Computed values

## SrFeCoSi2 [I-4m2, tetragonal]
PET-OMat-S (machine-learned potential) results
polycrystalline shear modulus in the Voigt-Reuss-Hill approximation: 61.71 GPa
Young's modulus E in the Hill approximation: 144.3 GPa
elastic tensor component C11: 199.7 GPa
elastic tensor component C12: 45.51 GPa
elastic tensor component C13: 38.99 GPa
elastic tensor component C33: 77.19 GPa

## PdPbF6 [R-3m, rhombohedral]
PET-MAD-S 1.6 (machine-learned potential) results
polycrystalline shear modulus in the Voigt-Reuss-Hill approximation: 21.49 GPa
Young's modulus E in the Hill approximation: 58.12 GPa
elastic tensor component C11: 79.68 GPa
elastic tensor component C12: 55.55 GPa
elastic tensor component C13: 46.20 GPa
elastic tensor component C33: 150.0 GPa